| crystal | space group | system | functional | remark | result |
|---|---|---|---|---|---|
| aqueous reaction between the HF2⁻ anion and SiH3-Cl that breaks the Si–Cl bond | - | associative pathway, 3 additional explicit waters, etchant concentration 1 mol/L | ωB97M-V/C-PCM//B3LYP-D4 | this method missed its lab check; no saddle was found, so a constrained structure stands in for it | Gibbs free energy of TS2 (Si–Cl bond cleavage) relative to the separated reactants at 25 °C -29.6 kJ/mol |
| dissociation of adsorbed Si3H8 into SiH3SiH2SiH2* and H* on Si-terminated TaSi2(10-12) bearing 3.9 N(CH3)2 per nm² | - | cell cross-section 1.53 nm^2 | harmonic transition-state theory on optB88-vdW//rev-vdW-DF2 | the same calculation in rev-vdW-DF2 missed its lab check on clean surfaces' barriers; the surface itself rearranges; the layer rearranges into a higher form than its reference, and a lower one may exist; any barrier to entering the layer is left out | log10 of the reactive sticking probability at 300 °C, assuming no blocking by the layer -8.9 |
| silanol-terminated SiO2 (α-cristobalite, (101) face) with 4.9 single ≡Si–OH sites per nm² | - | C atom (bonded to 3 H and Al; one of 4 alike) of intact adsorbed [AlMe2Cl]2, surface concentration Γ = 0.61 nm⁻² | HSE06 ΔSCF on r²SCAN+rVV10 geometries | not checked against measurements; partly dissociated, with a bond stretched by over 18% | core-level C 1s binding-energy shift (relative to C bonded to 3 H and Al in gaseous [AlMe2Cl]2) -0.71 eV |
| bare MgO(100) | - | ordered monolayer of the thiol C8H18S (R-SH → RS* + H*, R = octyl, H* on a surface anion), 4.55 molecules per nm², 2 per cell | BEEF-vdW on rev-vdW-DF2 geometries | not checked against measurements; protons moved, so the layer isn't quite the equation's product | monolayer formation energy per molecule from the uncoated substrate and the vapor (negative values favorable) -0.82 eV |
| an O vacancy in amorphous Ga-Zn oxide (Ga:Zn = 5:1) | - | 174-atom sample no. 5 | HISS + transition-state theory with r²SCAN prefactors | a learned potential made the glass; not checked against measurements; corrected for the glass's own relaxation | activation energy of the defect diffusion coefficient, charge +2, 100–400 °C 1.43 eV; lg(D0 / cm² s⁻¹), charge state +2, Arrhenius fit over 100–400 °C -2.0 |
| monoclinic ZrO2 | P21/c | Ga on Zr's site next to a vacancy of O, charge -2, spin 1/2, on the O site with 3 Zr at a mean 2.09 Å, about C1 symmetry, nucleus: Zr with 7 O at 2.05 to 2.28 Å, 3.38 Å from the atom with the most spin | DD-PBE0 on HSE06 geometries | not checked against measurements | CQ(⁹¹Zr) -23.9 MHz |
| one O2 molecule on free-standing monolayer 1H-MoS2 with two S vacancies, one in each face and as close as they can be | - | dissociated and chemisorbed | r²SCAN+rVV10 | one such state, which may not be the lowest | distance dCM along the surface normal from the sheet's mid-plane to the centre of mass 0.00 Å; in-plane distance from the molecule's centre of mass to the defect centre 0.00 Å; Bader charge of the molecule's atoms together -2.04 e; shortest O(molecule)–Mo(sheet) distance 2.07 Å; O-O distance between the molecule's formerly bonded atoms 2.366 Å; maximum displacement d_max of any atom in the sheet 0.06 Å |
| wurtzite AlN | P6_3mc | technetium-for-aluminum substitution, charge state +1, total spin 1/2, point group approx. Cs | HSE06 | - | sum of Al atomic spin populations 0.05 electrons; sum of N atomic spin populations 0.15 electrons; sum of Tc atomic spin populations 0.80 electrons |
| wurtzite ZnO | P6_3mc | defect pair of a silver-for-zinc substitution and a gallium-for-zinc substitution, charge +1, spin 1/2, about C1 symmetry, nucleus: Ga with 4 O at 1.83 to 1.87 Å, part of the defect, 3.53 Å from the atom with the most spin | r²SCAN on HSE06 geometries | the isotropic part lacks core polarization; in a test radical the isotropic part was over 25% off the all-electron value | gallium-69 contact hyperfine constant -2.00 MHz; ⁶⁹Ga anisotropic hyperfine parameter b (A∥ = a + 2b) 0.24 MHz |
| monoclinic HfO2 | - | defect pair of a barium-for-hafnium substitution and interstitial copper, charge -3, atom: Cu with 3 O at 1.94 to 2.47 Å and 4 Hf at 2.57 to 2.78 Å, part of the defect | PBEsol ΔSCF on r²SCAN geometries | such values missed their lab check, which had only other elements | Cu 2p core-level shift with respect to Cu_Hf in the -3 charge state 1.97 eV |
| the aqueous cleavage of the Si-O bond of Si(OSi(OH)3)2(OH)-OSi(OH)3 (a cluster model of SiO2) by H3PO4 | - | 3 further explicit waters, etchant at 1 mol/L, associative path | ωB97M-V/C-PCM//B3LYP-D4 | this method missed its lab check | G(product complex) − G(separated reactants) at 25 °C 22.7 kJ/mol |
| hydroxyl-covered (0001) face of alpha-Al2O3 bearing 15.3 bridged OH groups per square nanometre | - | C atom (in a molecule with no bond to the surface; bonded to 2 H, O and C; one of 4 alike) of intact adsorbed Si(OEt)4, surface concentration Γ = 0.73 nm⁻² | r²SCAN on r²SCAN+rVV10 geometries | - | atoms-in-molecules (AIM) charge on C in the ground state 0.46 e; Bader charge on C in the core-hole state, including the charge of the hole -0.59 e; Bader electrons gained by the adsorbate upon core-hole creation (overestimates the charge transfer) 0.07; spread of the C 1s initial-state shifts across like atoms (highest minus lowest) 0.49 eV |
| H-terminated diamond(111) (one H per surface C atom) | - | band of the rock of CH3 bonded to N (mixed with the antisymmetric Hf-N stretch of N bonded to two C and Hf; the 4th highest in wavenumber of 4 such; 3 modes per cell) at the reacting site after the step C-H* + Hf(NMe2)4 → C-Hf(NMe2)3* + HNMe2, supercell cross-section 0.9 nm² | rev-vdW-DF2 | the product may have lower forms | intensity-weighted centroid of the harmonic frequencies 523 cm-1 |
| the gas-phase protolysis Ti(OH)3F + H2O → Ti(OH)4 + HF | - | - | transition-state theory with Eckart tunneling on PBE0-D3(BJ)//ωB97X-D3(BJ) | the same calculation in ωB97M-V missed its lab check on rates | log₁₀ of the rate coefficient in cm³ molecule⁻¹ s⁻¹ at 100 °C in the high-pressure limit -18.6; log₁₀ of the rate coefficient in cm³ molecule⁻¹ s⁻¹ at 200 °C in the high-pressure limit -17.6; log₁₀ of the rate coefficient in cm³ molecule⁻¹ s⁻¹ at 300 °C in the high-pressure limit -17.0; log₁₀ of the rate coefficient in cm³ molecule⁻¹ s⁻¹ at 400 °C in the high-pressure limit -16.5 |
| reaction Ti(C6H6)2(g) + SiH3CH3(g) → TiSi(s) + 19/9 C6H6(g) + 2 H2(g) + 1/3 CH4(g) | - | - | ωB97M(2) with measured sublimation enthalpies and rev-vdW-DF2's formation energy of the solid | the same calculation in ωB97M-V missed its lab check | reaction enthalpy at 298 K -1.31 eV |
| near-surface diffusion of O deeper into Al/Ni-terminated NiAl(110) | - | 4 O adatoms per cell (5.7 per nm²), the least tightly bound one going from its lowest-energy adsorbed state to its lowest-energy absorbed state up to 2.15 Å deep, the rest staying on the surface | BEEF-vdW + harmonic transition-state theory on rescaled rev-vdW-DF2 geometries and vibrations | not checked against measurements; metastable, as a structure with another adatom moved lies lower; the saddle leads to a state with another adatom moved | base-10 logarithm of the rate constant in s⁻¹ at 200 °C -7.0; base-10 logarithm of the rate constant in s⁻¹ at 300 °C -3.5; base-10 logarithm of the rate constant in s⁻¹ at 400 °C -1.1 |
| reaction Cu(acac)2* + H* → Cu(acac)* + Hacac* on Al/Cu-terminated θ-CuAl2(101) | - | Hacac: acetylacetone (enol), acac: acetylacetonate | rev-vdW-DF2 | this method puts whole depositions too far uphill | ΔEr (each adsorbed species calculated separately) 0.51 eV |
| a-In–Ga–Zn–O with cation ratio In:Ga:Zn = 1:3:6 | - | O atom (bonded to 2 Ga and 1 Zn; 3.81 Å from the defect) at an O vacancy (charge +2; the missing O was bonded to 4 Zn; nearest metals Zn at 2.4 Å, Zn at 2.8 Å, Zn at 3.0 Å, Zn at 3.1 Å and Ga at 3.6 Å) | LAK on r²SCAN geometries | such values missed their lab check; a learned potential made the glass; includes a lasting rearrangement of the glass | ¹⁷O quadrupole coupling constant (C_Q) 4.78 MHz |
| (111)-oriented CoSi2 with a bare surface ending in the atomic planes Si, Co, Si | - | Hf atom (bonded to 3 N and C, and to 3 Co and Si of the surface) of intact adsorbed HfCp(NMe2)3, surface concentration Γ = 0.91 nm⁻² | RPBE ΔSCF on r²SCAN+rVV10 geometries | not checked against measurements; partly dissociated, with a bond stretched by over 18%; less sure for a transition metal in a compound | core-level Hf 4f7/2 binding-energy shift (relative to Hf bonded to 3 N and 5 C in gaseous HfCp(NMe2)3, after adding the adsorbate-free surface's work function) 0.63 eV |
| the aqueous cleavage of the Ge-O bond of Ge(SiH3)3-OH (a cluster model of SiGe) by F⁻ | - | 3 further explicit waters, etchant at 1 mol/L, associative path | LC-ωPBE-D3(BJ)/SMD//B3LYP-D4 | this method missed its lab check; the change with temperature is unreliable; rough, as its top isn't a saddle | decadic logarithm of the Eyring–Polanyi rate per bond in s⁻¹ at 80 °C with etchant at 1 mol dm⁻³ -1.8 |
| luzonite Ga0.75Al0.25As | P-43m | germanium-for-arsenic substitution, chemically ordered alloy | r²SCAN with HSE06 band edges | this method missed its lab check | highest stable charge q 0.00 e; minimum stable charge q_min -1 e |
| partially Br-substituted Ge(111):H (one H per top Ge atom, 0.8 H nm⁻² exchanged for Br) | - | reaction H(surface) + 1/2 Br2(g) → Br(surface) + 1/2 H2(g), 1.25 nm^2 surface supercell | RPBE//r²SCAN+rVV10 | r2SCAN+rVV10 missed its lab check on metals | coverage-averaged reaction energy, 0 → this coverage -1.20 eV |
| a single In adatom at a B step (with a triangular microfacet) of Rh(111) | - | - | RPBE | the same calculation in r2SCAN+rVV10 missed its lab check on metal adatoms | E_ads(step foot) relative to the gas-phase atom (negative = exothermic) -3.430 eV |
| gas-phase formation of SiBr(OCH3)3 and HBr from SiBr2(OCH3)2 and CH3OH by protonolysis | - | - | r²SCAN-D4//ωB97X-D3(BJ) | - | ΔH_rxn at 298 K -29.4 kJ/mol |